* ordered In$_{0.5}$Ga$_{0.5}$S (space group P$\bar{3}$m1, no. 164), atomically thin sheet, thickness of 2 layers: r2SCAN+D3(BJ) ionisation energy 6.18 eV
* Sb$_2$Se$_3$, Va$_{Se}^{0}$ center (site 2 of 3) in a sheet, 30 atoms/cell: HSE06@PBE (remark: doubtful) ionisation energy 5.21 eV
* Ge$_3$Bi$_3$Sb$_2$AsSe$_{12}$, atomically thin sheet: r²SCAN (remark: doubtful) ionisation energy 4.90 eV
* beta-Ga$_2$Se$_3$ (space group Cc, no. 9), (010) face, 5.8 Å slab: PBEsol ionisation energy 5.53 eV